Computed values

HSE gives Rh substituting for Ti in L12 TiIr3 (space group Pm-3m) (1 in 8) (remark: doubtful: it includes the strain energy of another functional's geometry) a ΔE_sub of 3.93 eV. HSE06+D3(BJ) gives Mn substituting for W in 2H-WS2 (space group P63/mmc) (1 in 8) (remark: doubtful: it includes the strain energy of another functional's geometry) a ΔE_sub of 2.99 eV. PET-OMat-S (machine-learned potential) predicts that Ag incorporated on the Ca sublattice (Ag(Ca)) in sodalite-type tetracalcium trialuminate (1 out of 8) has a ΔE_sub of 6.19 eV. GGA-PBEsol gives Nb substituting for Mg in chalcopyrite MgSiAs2 (space group I-42d) (1 in 16) a ΔE_sub of 2.94 eV.